[AMSET (on r2SCAN's bands)] MgHgZn2Te4 (I-42m), light: sun, lifetime: 1, gap: HSE06, bands: semilocal: electron drift mobility in the PV cell = 360.9 cm²/Vs, hole mobility (μh) of the cell's absorber = 42.3 cm²/Vs
[r2SCAN+rVV10] Pt2Se (P-1, #2): volume = 17.6 A^3/atom